First-principles data

## delafossite copper(I) gallium oxide (space group R3̄m, no. 166), Mo on the Ga site (Mo_Ga), 14.3% Mo
r2SCAN results
net magnetic moment of the simulation cell (spin only): 3 Bohr magnetons